First-principles data

According to r²SCAN, for one domain at 0 K, MnGa2Se4 (space group I-4) has a magnitude of d33 along [001] of 0.0 pC/N.
At the r²SCAN, for one domain at 0 K level, ZnCu2SiS4 (space group #31) shows a magnitude of d33 along [001] of 1.8 pC/N.
At the r²SCAN+rVV10, for one domain at 0 K level, Mg4MnS5 (space group I-4) shows a magnitude of d33 along [001] of 0.0 pC/N.
At the r²SCAN, for one domain at 0 K level, Bi24O41P2 (space group #16) shows a magnitude of d33 along [001] of 0.0 pC/N.